Q: What does MACE-MPA-0 (machine-learned potential) give for Co2HfV2 (I4/mmm)?
A: The volume is 14 Å³ per atom.

Task: estimate the HSEsol result for AlGaBN3 (P3m1, No. 156).
Answer: calculated band gap 4.0 eV